Crystal & Space group & System & Method & Remark & Result \\
\hline
α-cristobalite SiO$_{2}$(101) at a hydroxyl coverage of 4.9 nm⁻² (one OH per silanol Si) & - & reaction Y-O-H* + AlMe3 → Y-O-AlMe2* + CH4 (next cycle's ligand exchange; following O-H* + YCp3 → O-Y(C5H5)2* + CpH and then O-Y(C5H5)2* + H2O → O-Y(C5H5)(OH)* + CpH and then O-Y(C5H5)(OH)* + H2O → O-Y(OH)2* + CpH; the grafted Y is bonded to three O and one OH of the surface), A$_{cell}$ = 1.63 nm² & transition-state theory on r2SCAN+rVV10 & this method missed its lab check on barriers; a surface group had already gained or lost an atom, unlike in the equation; the starting fragment isn't quite the equation's & base-10 logarithm of the forward reaction rate constant (s⁻¹) from the adsorbed complex at 100 °C -1.6; base-10 logarithm of the forward reaction rate constant (s⁻¹) from the adsorbed complex at 200 °C 1.5; base-10 logarithm of the forward reaction rate constant (s⁻¹) from the adsorbed complex at 300 °C 3.5; base-10 logarithm of the forward reaction rate constant (s⁻¹) from the adsorbed complex at 400 °C 4.9 \\
CH$_{3}$CH(CH$_{3}$)OH* on Mo(110) with C5H5 preadsorbed at 2.3 nm⁻² & - & slab cell with a surface area of 1.75 nm² & r2SCAN+rVV10//rev-vdW-DF2 & the same calculation in rev-vdW-DF2 missed its lab check on clean surfaces & energy of adsorption (negative = exothermic) -0.96 eV \\
hexagonal TaN (tantalum nitride) & P$\bar{6}$m2 & diffusion of interstitial Au & PBEsol on r2SCAN geometries & not checked against measurements & migration energy in the (001) plane 2.70 eV; upper bound on the 3D migration barrier 4.64 eV; dissolution energy of Au at the rate-limiting saddle point (reference: bulk gold) 16.47 eV; E$_{int}$ − E$_{min}$, with E$_{int}$ for the true interstitial and E$_{min}$ for the lowest-energy form, on a host site 1.81 eV; migration barrier for purely interstitial diffusion, without occupying a host lattice site 1.98 eV \\
Si(100)-(2×1), with one H on each dimer atom & - & gain peak (mostly the C-C stretch of CH3 bonded to C) in the infrared difference spectrum (after less before, reacting groups only, field normal to the surface, 20 cm-1 line width) of the step Si-H* + Ir(acac)3 → Si-Ir(acac)2* + Hacac, 1.2 nm² cell & r2SCAN+rVV10 & the product may have lower forms & harmonic vibrational frequency 1291 cm-1 \\
GaN & P63mc & Na on Ga's site at the threading edge (a-type) dislocation, Burgers vector 1/3⟨11-20⟩, line along [0001], glide plane (1-100), core structure: 8 ring, one defect per 10.4 Å of line & r²SCAN & - & distance between Na and its closest neighboring atom at the core, charge -1 2.34 angstrom; net atomic charge of Na at the dislocation core from Löwdin population analysis, charge state -1 0.79 e; Hirshfeld μ(Na), core site, charge state -1 0.01 Bohr magnetons; separation between the most favourable binding site and the centre of the dislocation core in charge state -1 2.3 angstrom; percentage excess in Voronoi volume, in the pristine core, at its preferred site in charge state -1 15.6 % \\
clean rutile TiO$_{2}$ (110) surface & - & ordered monolayer of C6H6O (R-OH → RO* + H*, R = phenyl, H* on a surface anion) & BEEF-vdW on rev-vdW-DF2 geometries & not checked against measurements; sensitive to the slab's thickness; a small difference, which magnifies errors; at one density or more, not every molecule is bonded to the surface; at one density or more, protons moved, so the layer isn't quite the equation's product & ΔE per added molecule (3.49 → 5.23 molecules/nm², ΔE < 0 favorable) -0.2 eV \\
W2C & P-31m & Rh on C's site, the lowest of the inequivalent sites & PBEsol on r2SCAN geometries & not checked against measurements & solution energy of Rh relative to bulk Rh and diamond 4.49 eV \\
a-InGaZnO$_{4}$, initially bare, after adding HCl at 7.7 nm⁻² & - & recoil ejection of ZnCl from the surface, one trajectory at a recoil energy of 5.208 eV, collective outward-normal kick to ZnCl including bridging ligands, 1 Zn-O, 2 Zn-Cl and 1 Cl-Zn surface bonds, Zn 0.91 Å below the highest atom, 1.16 nm² cell, 0 K & r2SCAN molecular dynamics & may be off, as the trajectory didn't conserve energy well; a learned potential made the glass & angle of departure from the surface normal as the recoiling ZnCl$_{2}$ comes clear 46 deg; E$_{trans}$,∥(ZnCl$_{2}$) on clearing the surface 0.23 eV; KE_rot + KE_vib of ZnCl$_{2}$ as it clears the surface 0.31 eV; E$_{kin}$ of the slab at the instant the ejected ZnCl$_{2}$ clears the surface 1.17 eV; largest substrate-atom displacement u$_{max}$ at the instant the emitted ZnCl$_{2}$ gets clear 1.82 angstrom \\